Simulation summary

Q: What does DFT (PBEsol) give for orthorhombic AlAs3Ga5P3 in Pmm2 (-1% uniaxial strain along [001])?
A: The mean electron effective mass is 0.30 m_e.

Q: What does DFT (PBEsol) give for tetragonal ZrGeO4 (zirconium germanate) in I-4m2 (at 8 GPa)?
A: The mean electron effective mass is 0.60 m_e.

Task: estimate the PBE+D3 result for tetragonal AuCl6Cs2Na in I4/mmm (at 6 GPa).
Answer: mean electron effective mass 0.72 m_e

Q: What does r2SCAN+D3(BJ)-ATM give for wurtzstannite silver zinc tin sulfide?
A: The mean electron effective mass is 0.16 m_e.

Task: estimate the DFT (PBE) result for InScTe3 in Cc (remark: doubtful).
Answer: mean electron effective mass 0.56 m_e

Task: estimate the DFT (PBEsol) result for a sheet of MoO3 (+1.5% biaxial strain in its plane).
Answer: mean electron effective mass 0.77 m_e

Q: What does DFT (PBE) give for Ti2N2O in Cmc21?
A: The mean electron effective mass is 0.93 m_e.

Q: What does DFT (PBE) give for cubic BaO6SrZr2 in Fm-3m?
A: The mean electron effective mass is 0.47 m_e.